Formula  Space group  System  Method  Remark  Result
monoclinic hafnium oxide  P21/c, no. 14  substitutional Zr impurity at the Hf site next to interstitial O, charge +1, spin 1/2, about C1 symmetry, nucleus: Zr with 8 O at 2.10 to 2.29 Å, part of the defect, 2.18 Å from the atom with the most spin  DD-PBE0 on HSE06 geometries  this charge is never the stable one; the isotropic part is numerically unsure by about 3 MHz; the isotropic part lacks core polarization  isotropic component of the ⁹¹Zr hyperfine tensor 9.21 MHz
Ga2O3 in the amorphous state  -  O atom (bonded to 3 Ga at 1.84 to 2.14 Å), defect-free, quenched sample 8  r²SCAN with semicore states  such values missed their lab check; a learned potential made the glass  ¹⁷O quadrupole coupling constant (C_Q) 4.79 MHz
Σ3 (112)[1-10] symmetric tilt grain boundary in fluorite CoSi2 with W at the Co site  -  0.96 solute atoms per nm²  r2SCAN  not checked against measurements  segregation energy at the most favourable site relative to the corresponding bulk CoSi2 site, negative if bound -1.22 eV
amorphous Ga-Zn oxide (Ga:Zn = 5:1)  -  Ga atom (bonded to 4 O; 3.28 Å from the defect) at interstitial H (charge -1; as H on metal; nearest metals Zn at 1.7 Å, Ga at 1.7 Å, Zn at 2.8 Å, Ga at 3.1 Å and Ga at 3.1 Å)  LAK on r²SCAN geometries  such values missed their lab check; a learned potential made the glass; usually not the lowest form at this charge  ⁷¹Ga quadrupolar coupling constant C_Q 7.2 MHz
non-crystalline In–Ga–Zn oxide with [In]:[Ga]:[Zn] = 2:3:1  -  Zn atom (bonded to 5 O at 1.95 to 2.42 Å), defect-free, quenched sample 7  r²SCAN with semicore states  such values missed their lab check; a learned potential made the glass  C_Q(⁶⁷Zn) -21.0 MHz
B substituting for Si at the metastable form of the coincidence interface of Si-terminated NiSi2(111) with O-terminated α-quartz SiO2(0001)  -  substituting for Si 0.7 Å from the interface plane, one solute atom per 0.88 nm², matched at 7:4 surface cells, rotated by 19.1°, SiO2 strained by 2.4% and 2.4%  r2SCAN  not checked against measurements; an idealized interface, with no sites tried inside the SiO2; the partner has distorted; the clean interface may be only metastable  segregation energy from substitutional solution in the NiSi2 bulk (negative when the solute is bound) -1.05 eV
gaseous IrCp(NCMe)  -  name: (acetonitrile)(cyclopentadienyl)iridium  ωB97M-V//ωB97X-D3(BJ)  not checked against measurements  vertical IE 7.74 eV; adiabatic ionization energy (rearranged cation) 6.78 eV; vertical electron affinity EA_v 0.21 eV; E(neutral) − E(anion) at the anion's equilibrium geometry 0.84 eV
silicon  Fd-3m, no. 227  interstitial Hf in the core of the full 60° dislocation, Burgers vector 1/2⟨110⟩, line along ⟨110⟩, glide plane (111), core structure: glide set, with a 5/7 ring and its core atoms paired along the line, one defect per 15.4 Å of line  r2SCAN  this method missed its lab check  dislocation binding energy of the defect with charge 0, positive if attractive 1.70 eV
non-crystalline In–Ga–Zn oxide with [In]:[Ga]:[Zn] = 3:2:1  -  O atom (bonded to 2 In and 1 Ga; to 3 In and 1 Ga without the defect; 3.79 Å from the defect) at interstitial H (charge -1; as a hydroxyl; nearest metals In at 2.5 Å, In at 2.6 Å, Ga at 2.6 Å, In at 2.6 Å and In at 2.8 Å)  r2SCAN  not checked against measurements; a learned potential made the glass; it may ionize in a larger cell; metals trap two of the electrons, and in HSE06 such forms are almost never as stable as charge +1; without the cell's charged background, about 0.2 eV higher per unit of positive charge; with the core hole its sign may differ  initial-state O 1s binding energy relative to the average for oxygen in the defect-free film 0.01 eV; O 1s binding energy shift in the initial-state approximation, relative to the same atom without the defect -0.26 eV
As diffusion in Rh (bulk)  -  -  PBEsol  the same calculation in r2SCAN missed its lab check  Qd, including any defect formation 3.12 eV
non-crystalline In–Ga–Zn oxide with [In]:[Ga]:[Zn] = 3:1:1  -  Ga atom (bonded to 4 O at 1.81 to 1.95 Å), defect-free, quenched sample 6  LAK on r²SCAN geometries  such values missed their lab check; a learned potential made the glass  ⁷¹Ga quadrupolar coupling constant C_Q 23.2 MHz
hydrogen-passivated Ge(111) surface with one H per outermost Ge atom  -  Si atom (in C3H9Si; bonded to 3 C, and to Ge of the surface) of the adsorbed product of the step Ge-H* + SiMe3(NMe2) → Ge-SiMe3* + HNMe2, coverage 0.80 per nm²  HSE06 ΔSCF on r²SCAN+rVV10 geometries  its lab check passed, but had no case like this; the product may have lower forms  Si 2p3/2 binding energy (referenced to the vacuum level of the adsorbate-free surface, calibrated to one measured line) 104.56 eV
wurtzite AlN  P63mc  Ca on Al's site next to Ge on Al's site, in its lowest form at each charge  DD-r²SCAN  the pair may not be bound; not checked against measurements  (0/2-) CTL above the VBM 5.71 eV; pressure dependence of the (0/-2) level above EV, d(ET − EV)/dP 29 meV/GPa; d(EC − ET)/dp, 0/-2 level 15 meV/GPa
silicon carbide  P63mc, no. 186  interstitial He at the C core of the vacancy-type Frank partial dislocation, 4H polytype, Burgers vector 1/4[0001], line along ⟨11-20⟩, fault plane (0001), lowest core structure found, one defect per 12.3 Å of line  HSE06 on r²SCAN geometries  the same calculation in r2SCAN missed its lab check in Si; the clean core has a lower form, which was corrected for; the core shifts or is rebuilt, so it depends on the defects' spacing; an electronic state is unsure  defect–dislocation binding energy at EF = EV + 0.74 eV, positive for attraction 0.98 eV; defect–dislocation binding energy at EF = EV + 2.27 eV, positive for attraction 0.39 eV
bare Mo(110)  -  ordered monolayer of the phosphonic acid C11H26NO3P (R-PO(OH)2 → RPO3H* + ½ H2, R = 11-aminoundecyl)  rev-vdW-DF2  this kind of calculation missed its lab check  molecular areal density of lowest energy per molecule (candidates 3.58, 4.09 and 4.77) 4.77 molecules/nm²
tungsten disilicide  I4/mmm, no. 139  freestanding 1.14 nm thick membrane with (110) surface orientation, made, 5 atomic layers, with 5.6 F atoms/nm² adsorbed in an ordered layer on the top face  r2SCAN  magnetic here, unlike the bulk, perhaps spuriously  adsorbate height h_F measured from the film's topmost atom 1.94 Å; shortest F–W adsorbate–substrate distance 1.94 Å
gaseous Ru(OH)(SH)F4  -  -  ωB97M-V//ωB97X-D3(BJ)  spin-contaminated  multiplicity of the electronic ground state 3
MgO  Fm-3m  Ga on Mg's site next to N on O's site, charge 0, atom: N with 1 Ga at 1.92 Å and 5 Mg at 2.09 to 2.13 Å, part of the defect  PBEsol ΔSCF on r²SCAN geometries  such values missed their lab check  N 1s core-level binding energy shift relative to substitutional N on the O site in charge state -1 1.33 eV
non-crystalline In–Ga–Zn oxide with [In]:[Ga]:[Zn] = 1:1:4  -  O atom (bonded to 1 Ga and 3 Zn at 1.87 to 2.07 Å), defect-free, quenched sample 6  r²SCAN with semicore states  such values missed their lab check; a learned potential made the glass  ¹⁷O quadrupole coupling constant (C_Q) -2.68 MHz
zinc oxide  -  substitutional Al impurity at the Zn site next to a Zn vacancy, charge -1, C1 symmetry, atom: the defect's Al, with 4 O as neighbours  r2SCAN  the defect has a further local mode, which wasn't calculated  single-atom spring constant k_max along the stiffest direction with all other atoms clamped 31.2 eV/Å²; on-site force constant along the intermediate principal axis (all other atoms fixed) 23.8 eV/Å²; on-site force constant along the softest direction (all other atoms fixed) 22.4 eV/Å²
AlH3(N(CH3)3) adsorbed on Al/Sc-terminated Al3Sc(111) precovered with 3.0 (Cp) per nm²  -  2.03 nm² cell  rev-vdW-DF2  this method missed its lab check on clean surfaces; the surface itself rearranges; an adsorbed state may be short-lived; it may split as it lands; may include a further rebuilding of the surface; the clean surface's cell may differ in width  adsorption energy relative to that on the clean surface (positive = destabilized) 0.24 eV
molybdenum phosphide  P-6m2, no. 187  freestanding 0.84 nm thick membrane with (10-10) surface orientation, made, 6 atomic layers, unlike faces with the top one P-terminated, with 9.7 O atoms/nm² adsorbed in an ordered layer on the top face  RPBE on rescaled r²SCAN geometries  -  density of states at the Fermi energy per conductor atom 0.488 states/(eV atom)
rhombohedral Sb2Te3  R-3m  Ag on Sb's site  r²SCAN+rVV10  -  Bader charge of the Ag atom in charge state -2 0.17 e
reaction CN* → C* + N* on Ru/Si-terminated CsCl-type RuSi(110) precovered with 14.4 Si per nm²  -  0.97 nm² cell  rev-vdW-DF2  this method missed its lab check on clean surfaces' barriers; the surface itself rearranges; only an estimate, as no saddle converged  reverse Ea relative to isolated adsorbed products 2.74 eV; change in apparent activation energy relative to the clean surface, both measured from the gas phase -0.77 eV